Calculated properties

Crystal & Space group & Theory & Density of states within about 0.4 eV of the Fermi level [states/eV per atom] \\
\hline
Co3Si2Zr & C2/m, No. 12 & TASK & 0.620 \\